First-principles data

crystal, symmetry, functional, energy above the crystal of the lowest-lying other structure found after optimizing both solely with an ML potential [meV atom⁻¹]
Hf2N2Te, Immm, the learned potential PET-MAD, -14